Calculated properties

[r2SCAN meta-GGA] rutile germanium dioxide, V_O-V_O, lowest formation energy configuration for each q (remark: not checked against measurements): lowest principal value of the elastic dipole (positive if it expands the crystal) (charge +2, Fermi level at the valence band top) = -7.8 eV, middle principal value of the elastic dipole (positive if it expands the crystal) (charge +2, Fermi level at the valence band top) = 2.4 eV, highest principal value of the elastic dipole (positive if it expands the crystal) (charge +2, Fermi level at the valence band top) = 13.6 eV
[transition-state theory on rev-vdW-DF2//r²SCAN+rVV10] Ge(100)-(2×1), with one H on each dimer atom, reaction Ge-H* + Ge2H6 → Ge-GeH2(GeH3)* + H2, 1.28 nm² cell, gas at 10 Pa (remark: not checked against measurements): log10 of the rate constant of desorption of the gaseous product in s⁻¹ (250 °C) = 11.6
[transition-state theory on optB88-vdW//r²SCAN+rVV10] amorphous Al2O3 with 7.2 OH per nm², hexafluoroacetylacetone (enol) adsorbed, 1.11 nm² cell, gas at 10 Pa (remark: not checked against measurements; one patch of a glass that a learned potential made; the slab has a lower form): log10 of the equilibrium fractional coverage by the intact molecule, ignoring reactions (250 °C) = -1.8
[PBE0-D3(BJ)//ωB97X-D3(BJ)] the gas-phase dissociation W(NtBu)2(NMe2)2 → W(NtBu)(NMe2)2 + NtBu (remark: not checked against measurements): bond dissociation energy at 0 K = 5.41 eV
[r²SCAN on r²SCAN+rVV10 geometries] bare amorphous InGaZnO4, reacted SiH4 (split into SiH3 (on O) and H (on Ga)), coverage 0.86 per nm² (remark: one small patch, and a learned potential made the glass; other products may be lower): shift of the vacuum level by the adsorbate (relative to the adsorbate-free surface) = -0.04 eV
[transition-state theory on r²SCAN+rVV10] SiOCH model surface of methylated a-SiO2 (2.8 Si-CH3/nm², 1.4 OH/nm²), reaction O-H* + SiCl4 → O-SiCl3* + HCl, 10 Pa gas pressure, 1.45 nm² cell (remark: this method missed its lab check on sticking probabilities; one patch of a glass that a learned potential made; the slab may have a lower form): Arrhenius activation energy of the reaction from the adsorbed state (250 °C) = 0.96 eV, log10 of the prefactor of the reaction from the adsorbed state in s⁻¹ (250 °C) = 11.3, log10 of the rate constant of the reaction from the adsorbed state in s⁻¹ (250 °C) = 2.1, log10 of the reverse rate constant in s⁻¹ (250 °C) = -2.3, log10 of the reaction probability per collision (250 °C) = -10.2
[r²SCAN+rVV10] wz-AlN:Ca,Zr with 8.33% Ca and 8.33% Zr as percentages of all cation sites, (0001) film, -3% epitaxial strain, one Al40Ca4Zr4N48 SQS supercell (remark: not checked against measurements): longitudinal sound speed along c at open circuit = 10.12 km/s
[ωB97M-V//ωB97X-D3(BJ)] gas-phase reaction PFCl2⁻ → PFCl + Cl⁻ (remark: not checked against measurements): dissociation energy at 0 K = 1.00 eV
[r2SCAN meta-GGA] amorphous oxide with a metal composition of In:Ga:Zn = 1:4:1, O atom (bonded to 2 In and 2 Ga; 2.46 Å from the defect) at an O vacancy holding two H (charge +2; as one H on metal and a hydroxyl; the missing O was bonded to 1 In and 2 Ga; nearest metals Ga at 1.6 Å, Ga at 2.0 Å, In at 2.6 Å, Ga at 3.2 Å and Ga at 3.3 Å) (remark: such values missed their lab check; a learned potential made the glass; the sign means little, as η is near 1): quadrupole coupling C_Q of ¹⁷O = -1.63 MHz, field-gradient asymmetry η = 0.91
[one-shot HSE06 on r²SCAN+rVV10 orbitals and geometries] M-phase (P21/c) ZrO2 (011) film with 8 layers of metal ions and vacuum on both sides, 1 NH3 adsorbed on each surface per 38 Å² cell (remark: not checked against measurements; sensitive to the arrangement of H): change in ionisation energy from the bare film (from the bulk band edge, mean of both faces) = -0.18 eV
[PBEsol ΔSCF on r²SCAN+rVV10 geometries] hydroxyl-covered monoclinic HfO2(-111) with OH densities of 2.3 nm⁻² (terminal) and 2.3 nm⁻² (bridging), O atom (bonded to C and Si; accepting an H bond from O) of intact adsorbed Si(nPr)(OMe)3, adsorbate coverage of 0.76 per nm² (remark: its lab check passed, but had no case like this): core-level O 1s binding energy (from the vacuum level of the adsorbate-free surface, calibrated to one measured line) = 537.33 eV, core-level O 1s binding-energy shift (relative to the substrate's own line) = 1.99 eV
[RPBE-D3//r²SCAN+rVV10] benzene adsorbed on Si0.5Ge0.5(100)-(2×1), with one H on each dimer atom, molecular adsorption, coverage 0.82 nm⁻² (remark: not checked against measurements; one random arrangement of the alloy): adsorption energy (negative if bound) = -0.31 eV
[rev-vdW-DF2] the reaction CF3C(O)O* → CF2C(O)O* + F* on Ir(111) (remark: this method missed its lab check; the barrier may be too low, as DFT didn't follow the whole path): activation barrier from the adsorbed reactant = 1.44 eV
[ωB97M-V//ωB97X-D3(BJ)] gas-phase dissociation Hf(OMe)4(CO)⁻ → Hf(OMe)4⁻ + CO (remark: not checked against measurements): dissociation energy at 0 K = 1.20 eV
[HSE06 hybrid DFT] hexagonal gallium nitride, Ge_N, net magnetization 2 μB (q = +3), 3 μB (q = +2) (remark: one charge is never the lowest (negative U); the same atoms are lower as another defect; the spin is unsure; a lower electronic state was found; such values missed their lab check): relaxation energy (charge +3, from the geometry of charge +2) = 0.77 eV, relaxation energy (charge +2, from the geometry of charge +3) = 2.40 eV
[HSE06 on r²SCAN geometries] amorphous oxide of Ga and Zn in the atomic ratio 5:1, Ga atom (neighbours O at 1.82, 1.84, 1.87 and 1.88 Å; nearest metal Ga at 3.08 Å; 4.63 Å from the defect) at an O vacancy (charge +1; the missing O was bonded to 3 Ga; nearest metals Ga at 1.8 Å, Ga at 2.1 Å, Ga at 2.6 Å, Ga at 3.1 Å and Ga at 3.1 Å) (remark: not checked against measurements; a learned potential made the glass; this method's Ga and In couplings were 30 to 70% too small in two measured radicals; the isotropic part lacks core polarization; this form is never the stable one in HSE06): isotropic ⁶⁹Ga hyperfine coupling = 78.5 MHz, principal ⁶⁹Ga hyperfine value (smallest in size) = 76.0 MHz, principal ⁶⁹Ga hyperfine value (middle in size) = 76.1 MHz, principal ⁶⁹Ga hyperfine value (largest in size) = 83.4 MHz
[PBE0-D3(BJ)] gaseous WCp2H2: dipole moment = 1.36 D, HOMO energy = -4.78 eV, computed HOMO-LUMO gap = 4.49 eV, zero-point energy = 487.9 kJ/mol, standard entropy at 298 K = 390 J/(mol K), harmonic wavenumber of the strongest infrared band = 828 cm-1
[r2SCAN meta-GGA] silicon (#227), As solute atom at an Si lattice site, coherent TB on (111),, defect charge of +1 (remark: not checked against measurements): segregation energy (on the site nearest the fault plane, negative if bound) = -0.018 eV
[r2SCAN meta-GGA] aluminum nitride (#186), ordered alloy with Sn substituting for 1 of 8 Al atoms, WZ structure, P3m1 Al7SnN8 cell, charge state q = 0, (10-10)[-12-10] shear loading, other σ_ij = 0 (remark: not checked against measurements; run without spin, though a magnetic state lies lower at the highest stress; earlier instabilities weren't tested): ideal shear strength (first peak of the true stress) = 17.9 GPa, engineering shear strain at the peak stress = 24.5 %, change in the ideal shear strength from the pure host's = -10.2 %
[RPBE//rev-vdW-DF2] loss of one Cl atom from adsorbed MoO2Cl2 to the Mo(110) surface, leaving MoO2Cl* and Cl*, at a hydrogen precoverage of 10.7 atoms per nm², slab cell with a surface area of 1.12 nm² (remark: the layer rearranges into a higher form than its reference, and a lower one may exist; it may split as it lands): activation barrier from the adsorbed reactant = 0.22 eV
[r²SCAN+rVV10 on rev-vdW-DF2 geometries] bare W(110), ordered monolayer of the sulfonic acid C6H6O3S (R-SO3H → RSO3* + ½ H2, R = phenyl), 4.72 molecules per nm², 2 per cell (remark: not checked against measurements): reaction energy per molecule (from the uncoated surface and the gas, negative if favourable) = -3.10 eV, work function of the uncoated surface = 5.02 eV
[B2GP-PLYP-D3(BJ)//ωB97X-D3(BJ)] the gas-phase dissociative ionization e⁻ + HCl → Cl⁺ + H + 2 e⁻ (remark: not checked against measurements): thermochemical threshold energy at 0 K = 17.14 eV
[scalar-relativistic PBE0] neutral Ge atom interacting with a neutral I atom in vacuum, lowest-energy state found, with respect to the isolated atoms (remark: not checked against measurements): interaction energy (0.7 Å apart) = 819.1 eV, interaction energy (0.8 Å apart) = 498.8 eV, interaction energy (0.9 Å apart) = 305.4 eV, interaction energy (1 Å apart) = 191.6 eV, interaction energy (1.1 Å apart) = 123.9 eV, interaction energy (1.2 Å apart) = 81.89 eV
[scalar-relativistic CCSD(T)] an isolated pair of neutral Ca and Ni atoms, lowest electronic state found, head-on collision, by centre-of-mass energy (remark: not checked against measurements): distance of closest approach (at 1 eV) = 1.647 Å, distance of closest approach (at 3 eV) = 1.527 Å, distance of closest approach (at 10 eV) = 1.345 Å, distance of closest approach (at 30 eV) = 1.147 Å, distance of closest approach (at 100 eV) = 0.904 Å, distance of closest approach (at 300 eV) = 0.697 Å
[r2SCAN meta-GGA] monoclinic gallium oxide, Se_O, lowest formation energy configuration for each q (remark: not checked against measurements): lowest principal value of the elastic dipole (positive if it expands the crystal) (charge +2, Fermi level at the valence band top) = 6.0 eV, middle principal value of the elastic dipole (positive if it expands the crystal) (charge +2, Fermi level at the valence band top) = 18.4 eV, highest principal value of the elastic dipole (positive if it expands the crystal) (charge +2, Fermi level at the valence band top) = 24.4 eV
[r²SCAN+rVV10] MoCl5 adsorbed on bare bixbyite Y2O3(111), coverage 0.52 per nm², reacted: split into MoCl4 (on O and Y) and Cl (on Y), 1 Mo-Cl bond opened (remark: not checked against measurements; other products may be lower): reactive adsorption energy from the gas (negative if exothermic) = -4.59 eV
[transition-state theory on rev-vdW-DF2//r²SCAN+rVV10] otherwise H-covered 4H-SiC(0001), reaction CH3* + H* → CH4(g) (recombinative desorption) at two neighbouring top atoms (Si-CH3 and Si-H), 0.98 nm² cell (remark: r2SCAN+rVV10 missed its lab check on barriers; a spin crossing wasn't calculated): log10 of the rate constant of crossing the barrier in s⁻¹ (1100 °C) = 2.2, log10 of the rate constant of crossing the barrier in s⁻¹ (1350 °C) = 4.0, log10 of the rate constant of crossing the barrier in s⁻¹ (1600 °C) = 5.3
[HSE06 hybrid DFT] zincblende boron phosphide, Cr_B (remark: unreliable, as a larger cell changes the relaxation energy greatly; this method missed its lab check on levels): mean phonon energy (electron capture at charge +1) = 39 meV
[DFT-LDA] antiparallel-stacked PtSe2 bilayer in the AbC AcB configuration, stacking listed bottom to top, anions in uppercase, symmetric dual-gate doping, electronic temperature 300 K, fixed atomic positions, step = top minus bottom vacuum potential, both extrapolated to the midplane between the outermost atoms (remark: the same calculation in r2SCAN+rVV10 missed its lab check): electrostatic potential step with 3×10¹³ electrons per cm² = 97.4 mV
[scalar-relativistic r²SCAN] neutral Ru atom interacting with a neutral Cd atom in vacuum, different orbitals for different spins, lowest state found (remark: spin-contaminated, so the true ground state's may differ): net number of unpaired spins (1.2 Å apart) = 0.00
[ωB97M-V/SMD//B3LYP-D4] reaction of H3O⁺(aq) with the Y2O3 model cluster Y(OH)2(H2O)-OY(OH)2(H2O) that hydrolyzes the Y–O bond, 1 M etchant, +3 explicit H2O, hydrolytic cleavage (remark: this method missed its lab check; includes the metal's uptake of water; the metal may hold too few waters; forms with a further bridge, which can be much lower, were left out): Gibbs energy of the reactant complex relative to the separated reactants (25 °C) = -124.5 kJ/mol, Gibbs energy of the transition state relative to the separated reactants (Y-O breaks, 25 °C) = -69.7 kJ/mol, Gibbs energy of the product complex relative to the separated reactants (25 °C) = -81.5 kJ/mol
[ωB97M-V/SMD//B3LYP-D4] aqueous cleavage of the Si-O bond of SiF3-OSi(CH3)3 (a cluster model of a silylated oxide or low-k film) by F⁻, 1 M etchant, 3 more waters treated explicitly, associative channel (remark: this method missed its lab check; no saddle was found, so a constrained structure stands in for it): Gibbs energy of the first transition state relative to the separated reactants (Si-F forms, 25 °C) = 34.8 kJ/mol